Computed values

* the gas-phase abstraction Sn(CH3)4 + H → Sn(CH2)(CH3)3 + H2: ωB97M-V//ωB97X-D3(BJ) ratio of the Eckart tunneling-corrected to the uncorrected rate constant for the highest TS at 100 °C 4.1, ratio of the Eckart tunneling-corrected to the uncorrected rate constant for the highest TS at 200 °C 2.3, ratio of the Eckart tunneling-corrected to the uncorrected rate constant for the highest TS at 300 °C 1.8, ratio of the Eckart tunneling-corrected to the uncorrected rate constant for the highest TS at 400 °C 1.5
* cubic yttrium sesquioxide, Al$_{Y}$–O$_{i}$ center, charge +2, on the Y site with 6 O at 2.25 to 2.33 Å, atom: Y with 6 O at 2.19 to 2.69 Å, 3.6 Å from the defect: HSE06 ΔSCF on r²SCAN geometries (remark: such values missed their lab check, which had only other elements) yttrium 3d core-electron binding energy minus its value at the same site in the defect-free lattice 0.93 eV, Y 3d core-level binding energy shift relative to the average over Y sites in the perfect crystal 0.90 eV
* encounter complex of Ti(CH3)Cl3 and (CH3)2NNH2 in the gas-phase protolysis yielding Ti(CH3N(CH3)NH)(CH3)Cl2 and HCl, singlet state: PBE0-D3(BJ)//ωB97X-D3(BJ) (remark: not checked against measurements) 298 K enthalpy referenced to the isolated reactants -63.9 kJ/mol
* zinc monoxide (ZnO), Cr$_{Zn}$, charge +2, 2 unpaired electrons, no free-carrier scattering, 1e20 defects/cm³: PBEsol (partly with r²SCAN force constants) + T-matrix and Boltzmann transport (remark: the same calculation in r2SCAN missed its lab check on dopants that give free carriers; the defect's scattering is probably a little low; leaves out scattering by the defect's spin or reorientation) mean phonon relaxation rate due to defect scattering at 1.5 THz 1.3 ns⁻¹, mean phonon relaxation rate due to defect scattering at 2 THz 4.8 ns⁻¹, mean phonon relaxation rate due to defect scattering at 3 THz 48 ns⁻¹, mean phonon relaxation rate due to defect scattering at 4 THz 55 ns⁻¹